Computed values

crystal, space group, functional, result
Pb3Sn2S2Se3, R3m, vdW-DF3-opt1, formation energy -0.56 eV atom⁻¹
ScNiRhSi2, I-4m2, PBEsol, density of states N(E) averaged over approximately E_F ± 0.2 eV 0.599 states/eV per atom; Voigt–Reuss–Hill shear modulus 73.48 GPa; polycrystalline Young's modulus (Hill) 192.2 GPa; elastic stiffness c11 230.6 GPa; elastic stiffness c12 115.1 GPa; elastic stiffness c13 133.3 GPa